crystal & space group & method & result \\
\hline
NpO8PbTe2 & C2/m & DFT-HSE06 & theoretical direct gap E_g^dir 3.06 eV \\
Co8IrZr3 & R3m & DFT-r2SCAN & average QTAIM charge of Zr 1.53 e; average QTAIM charge of Co -0.42 e; average QTAIM charge of Ir -1.18 e \\
Br6CsMgU & P-31c & r2SCAN+U & average electron effective mass 6.20 m0 \\
C10H12F6NO2P & P-1 & r2SCAN+rVV10 & average QTAIM charge of C 0.19 e; average QTAIM charge of H 0.24 e; average QTAIM charge of P 4.00 e; average QTAIM charge of O -1.22 e; average QTAIM charge of N -1.31 e; average QTAIM charge of F -0.83 e \\